Computed values

r2SCAN+rVV10 run on α-cristobalite SiO2(101) with 4.9 single silanols per nm², reaction O-SiH(NMe2)2* + H2O → O-Si(NMe2)2(OH)* + H2 (co-reactant's ligand exchange; following O-H* + SiH(NMe2)3 → O-SiH(NMe2)2* + HNMe2; the grafted Si is bonded to one O of the surface), 1.63 nm² cell finished: length of the newly formed Si–O bond in the product = 1.65 Å, length of the newly formed H–O bond in the product = 0.98 Å